DFT results

At the GFN1-xTB (tight binding) level, Si7C in Pmm2 (-0.8% uniaxial strain along [100]) shows an energy relative to the unstrained cell of 0.558 meV/atom and a uniaxial stress, positive in tension of -1.188 GPa.
According to MACE-MPA-0 (machine-learned potential), CGeSc2Ti in P4/mmm, #123 has an elastic constant C44 of 78.50 GPa, a Poisson's ratio (Hill average) of 0.193, a longitudinal speed of sound in a polycrystal of 6.841 km/s, a transverse speed of sound in a polycrystal of 4.221 km/s and an elastic Debye temperature of 543.8 K.